Computed values

Sulfur at the phosphorus position (site 2 of 3) in GaAlNP in Cm (substituted fraction x = 1/9) was studied in r²SCAN, where its unit cell dimension a equals 13.13 angstrom, its length of lattice vector b equals 3.503 angstrom, its length of lattice vector c equals 8.225 angstrom, its average distance from the dopant site to its 4 nearest neighbors equals 2.341 angstrom and its relative change in volume per atom equals 0.326 %.
Within r²SCAN, Si substituting for C in Ni3C in R-3c (1 in 8) is found to have a unit cell dimension a of 4.602 angstrom, a length of lattice vector c of 12.99 angstrom, an average distance from the dopant site to its 6 nearest neighbors of 2.135 angstrom and a relative change in volume per atom of 3.583 %.